First-principles data

MgHfZnGa in Pmmm, no. 47, (010) in-plane biaxial strain of +2.25%, no out-of-plane cell relaxation; PBEsol; DOS within ~0.2 eV of EF 0.347 states/eV per atom; Fermi-surface average of vF 6.184 10⁵ m/s; strain energy 11.58 meV/atom; mean in-plane normal stress in the tension-positive convention 4.543 GPa
CaLaIrCu in Amm2, no. 38; AM05; DOS within ~0.2 eV of EF 0.570 states/eV per atom; Fermi-surface average of vF 3.999 10⁵ m/s